Calculated properties

NbVSn$_{2}$O$_{8}$ [Immm, No. 71] | HSEsol | net moment: 0.2 μB/atom
monoclinic cobalt diantimonide [P2$_{1}$/c, No. 14], (001) slab, 11.5 Å slab | DFT-PBEsol | density of states within about 0.2 eV of the Fermi level: 0.456 states/eV per atom
AgAu3As4O12 [C2] | DFT-PBE | highest zone-centre vibration of the computed cell: 899.0 cm⁻¹
GeCrTe$_{3}$, neutral Vac$_\text{Cr}$ in a sheet, relative to the pure elements, supercell of 30 atoms | MACE-MPA-0 (machine-learned potential) | defect formation energy: 1.7 eV